Calculations on an isolated system of one neutral iron atom and one neutral lead atom (putative electronic ground state) with scalar-relativistic r²SCAN yield a highest occupied orbital energy (0.35 Å apart) of -2.93 eV, a highest occupied orbital energy (0.4 Å apart) of -2.67 eV, a highest occupied orbital energy (0.45 Å apart) of -3.73 eV, a highest occupied orbital energy (0.5 Å apart) of -4.71 eV, a highest occupied orbital energy (0.6 Å apart) of -4.63 eV and a highest occupied orbital energy (0.7 Å apart) of -4.37 eV.
With ωB97M-V//ωB97X-D3(BJ), we obtain for the gas-phase dissociative electron attachment e⁻ + SeMe(NHMe) → SeMe⁻ + NHMe (remark: not checked against measurements) a thermochemical threshold energy at 0 K of 0.53 eV.
Calculations on the gas-phase dissociation WO2Br → WOBr + O with CCSD(T)//ωB97X-D3(BJ) (remark: not checked against measurements; some of this molecule's thresholds have a large triples correction) yield a bond dissociation energy at 0 K of 7.11 eV.
With HSE06 on r²SCAN geometries, we obtain for a Zn atom (neighbours O at 1.93, 1.94 and 2.23 Å; nearest metal Zn at 2.61 Å; 1.74 Å from the defect) with the most spin in its sphere at an O vacancy (charge +1; the missing O was bonded to 1 In, 1 Ga and 2 Zn; nearest metals Zn at 1.7 Å, Zn at 2.0 Å, In at 2.3 Å, Ga at 2.9 Å and Ga at 3.7 Å) in amorphous InGaZnO_x (In/Ga/Zn molar ratio 1/1/2) (remark: not checked against measurements; a learned potential made the glass; the isotropic part lacks core polarization; this form is never the stable one in HSE06) an isotropic ⁶⁷Zn hyperfine coupling of 371 MHz, a principal ⁶⁷Zn hyperfine value (smallest in size) of 358 MHz, a principal ⁶⁷Zn hyperfine value (middle in size) of 361 MHz and a principal ⁶⁷Zn hyperfine value (largest in size) of 394 MHz.
Calculations on the reaction HfCl4 → HfCl3* + Cl* on Ru(0001), with a full layer of H in fcc hollows (1.01 nm² cell) with optB88-vdW//r²SCAN+rVV10 (remark: not checked against measurements) yield a reaction energy (from the separated reactants to the adsorbed products, with the surface annealed) of -0.04 eV.
With ωB97M-V//r²SCAN+rVV10, we obtain for the reaction [C6H5S]* + HfCp(NMe2)3 → NMe2* + [C6H5S]Hf(C5H5)(NMe2)2 (HfCp(NMe2)3 = (cyclopentadienyl)tris(dimethylamido)hafnium) at a full inhibitor layer of benzenethiol (bound by PhSH + OH* → C6H5S* + H2O; 4.2 per nm²), less one molecule per cell, on OH-terminated amorphous HfO$_2$ (6.7 OH nm⁻²) (slab cell with a surface area of 1.19 nm²) (remark: not checked against measurements; from a constrained structure, not a true saddle; one patch of a glass that a learned potential made) a transition-state energy (relative to the separated reactants) of 0.42 eV and an activation barrier (from the adsorbed state) of 1.52 eV.
With scalar-relativistic Hartree-Fock, we obtain for an isolated system of one neutral phosphorus atom and one neutral scandium atom (lowest-energy state found, with respect to the isolated atoms) (remark: not checked against measurements) an interaction energy (1 Å apart) of 80.52 eV, an interaction energy (1.1 Å apart) of 52.09 eV, an interaction energy (1.2 Å apart) of 34.69 eV, an interaction energy (1.3 Å apart) of 23.15 eV, an interaction energy (1.4 Å apart) of 15.61 eV and an interaction energy (1.5 Å apart) of 10.57 eV.
With ωB97M-V//ωB97X-D3(BJ), we obtain for gas-phase SH elimination from ZrH$_3$(SH)⁻ yielding ZrH$_3$⁻ (remark: not checked against measurements; a ground state's spin is unsure) a dissociation energy at 0 K of 4.50 eV.
Calculations on zinc blende GaN with Zn on 25% of the cation sites and Hf on 25% of the cation sites (stress-free, one quasi-random Ga24Zn12Hf12N48 cell) with r²SCAN+rVV10 yield an effective coordination number of N of 3.9 and a mean bond length of N of 1.997 Å.
With r²SCAN+rVV10, we obtain for the (10$\bar{1}$0) 180° domain wall in wurtzite Al$_{0.926}$Zn$_{0.037}$Ti$_{0.037}$N (zigzag IDB*, single disorder realization, 216 sites) (remark: not checked against measurements) a wall energy of 237 mJ/m² and a mean barrier for the wall to move one step, held flat of 490 mJ/m².
With r²SCAN+rVV10, we obtain for MgCp2 adsorbed on Si(100)-(2×1), with one H on each dimer atom (0.85 intact molecules per nm²) a shortest nonbonded distance from adsorbate Mg to surface H of 3.25 Å.
Calculations on gallium-vacancy-assisted migration of gallium-site scandium in β-Ga$_2$O$_3$ (path: the lowest for long-range travel along one line, charge -3) with r²SCAN (remark: depends on the cell's size; not checked against measurements) yield a migration barrier of 1.92 eV.
Calculations on the gas-phase reaction Si(CH3)3(OCH3) + cyclo[OSiH2OSiH2OSiH2] → Si(CH3)3(OSiH2OSiH2OSiH2OCH3) (second reactant: a molecular model of a siloxane ring of three Si; surface modeled: silica) with PW6B95-D3(BJ)//ωB97X-D3(BJ) (remark: not checked against measurements) yield an activation enthalpy at 298 K (from separated reactants, singlet path) of 87.6 kJ/mol.
Calculations on a freestanding (110) thin film (t = 0.67 nm) of Mo in Im$\bar{3}$m, #229 (3-layer slab) with RPBE on rescaled r²SCAN geometries (remark: this method missed its lab check on elements' work functions) yield a work function of 4.54 eV.
With harmonic transition-state theory on rev-vdW-DF2, we obtain for the reaction AlH(Me-amd)* → Al(Me-amd)* + H* on Al/Sc-terminated Al3Sc(111) (Me-amd: N,N'-dimethylacetamidinate) (remark: this method missed its lab check on barriers) a log10 of the forward rate constant in s⁻¹ (200 °C) of 7.7, a log10 of the forward rate constant in s⁻¹ (300 °C) of 8.8, a log10 of the forward rate constant in s⁻¹ (400 °C) of 9.5 and a log10 of the backward rate constant in s⁻¹ (300 °C, per site at unit coverages) of 11.0.
Calculations on a C atom (in C5CrO5; bonded to Cr, and to 2 Ni and 2 Al of the surface) of reacted Cr(CO)6 (split into C5CrO5 (on Al and Ni) and CO (on Ni)) on pristine NiAl(110) (coverage = 1.08/nm2) with r²SCAN ΔSCF on r²SCAN+rVV10 geometries (remark: its lab check passed, but had no case like this; other products may be lower) yield a core-level C 1s binding energy (from the Fermi level, calibrated to one measured line) of 282.69 eV.